Computed values

crystal & system & theory & remark & result \\
\hline
chlorine-terminated silicon (100) in the 2×1 reconstruction (one Cl at each end of every dimer) & one impact of a neutral 5 eV H atom, incident along the normal, on a line that passes 1.91 Å from Si 1.2 Å below the top and 0.14 Å from Si 2.5 Å below the top, slab at 0 K & r2SCAN molecular dynamics & not checked against measurements; one trajectory, not a mean & number of slab bonds that remain broken 0.00 \\
clean Cu(111) surface & one impact of a neutral 25 eV Ar atom, incident along the normal, aimed at a point 0.1 Å from the middle of the widest gap between the top atoms, on a line that passes 1.36 Å from Cu at the top and 1.47 Å from Cu at the top, slab at 0 K & r2SCAN molecular dynamics & not checked against measurements; one trajectory, not a mean & number of slab bonds that remain broken 0.00 \\
graphite(0001) & one impact of a neutral 14 eV Ar atom, incident at 60° from the normal, on a line that passes 1.79 Å from C at the top and 1.37 Å from C at the top, slab at 0 K & PBEsol molecular dynamics & not checked against measurements; one trajectory, not a mean & number of slab bonds that remain broken 0.00 \\
clean W(100) surface & one impact of a neutral 15 eV He atom, incident along the normal, on a line that passes 1.21 Å from W at the top and 1.58 Å from W at the top, slab at 0 K & r2SCAN molecular dynamics & not checked against measurements; one trajectory, not a mean & number of the slab's bonds left broken (between the atoms that remain, after relaxing) 0.00 \\
clean Pt(111) surface & one impact of a neutral 6.8 eV Xe atom, projectile launched 45° from the normal, aimed to miss one top-layer platinum atom by 1.37 Å and another by 0.74 Å, 0 K substrate & r2SCAN molecular dynamics & not checked against measurements; one trajectory, not a mean & number of slab bonds that remain broken 0.00 \\
pristine monoclinic HfO$_2$(-111) & one impact of a neutral 25 eV H atom, incident along the normal, on a line that passes 0.80 Å from O 1.2 Å below the top and 1.59 Å from Hf 1.2 Å below the top, slab at 0 K & r2SCAN molecular dynamics & not checked against measurements; the slab is thin for this impact; one trajectory, not a mean & number of slab bonds that remain broken 0.00 \\
single-layer MoS$_2$ nanosheet & one impact of a neutral 15 eV Ar atom, incident along the normal, aimed at a point 0.1 Å from the highest Mo atom, on a line that passes 1.77 Å from S at the top and 1.80 Å from S at the top, slab at 0 K & r2SCAN molecular dynamics & not checked against measurements; one trajectory, not a mean & number of slab bonds that remain broken 0.00 \\